When Li2TlCuCl4 [#121] is calculated with r2SCAN, the net magnetic moment μ is 0.00 Bohr magnetons per atom.
We ran r2SCAN+rVV10 on KBS2 [#15] and found that its formation energy from the elements is -0.96 eV atom⁻¹.
We ran r2SCAN fit to orders, mean field on LiCr5Se8 [#12] and found that its mean-field T_C from exchange constants fitted to the energies of magnetic configurations is 364 K.
When MnGeO2(OH)2 [#43] is calculated with r2SCAN+U, the net magnetic moment μ is 0.00 Bohr magnetons per atom.